Calculated properties

[r2SCAN] CaMg2Zn3 (P4/mmm): electronic density of states near the Fermi level (within about 0.2 eV) = 0.358 states/eV per atom
[SOGGA11] CrAs2 (#194): Voigt–Reuss–Hill shear modulus = 43.43 GPa, Hill-averaged Young's modulus = 115.1 GPa, elastic tensor component C11 = 132.8 GPa, elastic tensor component C12 = 83.18 GPa, elastic tensor component C13 = 71.65 GPa, elastic tensor component C33 = 327.6 GPa
[r2SCAN] AlGa3AsSb3 (#25): volume per atom = 27.3 A^3/atom
[mBEEF] Ba2ZnIn (P4/mmm): volume per atom = 37.3 A^3/atom
[r2SCAN] BaSrMgAs2 (#36), at 2 gigapascals: static dielectric constant κ = 14.5
[r2SCAN] Ga2S2Te (#109), +1.5% strain applied along the [100] axis: lowest zone-center optical phonon frequency (negative if imaginary) = 51.74 cm⁻¹, mean high-frequency relative permittivity = 5.798, direction-averaged n(0) = 2.408
[HSE06] LaPdMnGe2 (#22): volume per atom = 19.7 A^3/atom
[HSE06] AgCuSn (P-6m2): theoretical energy band gap = 0.00 eV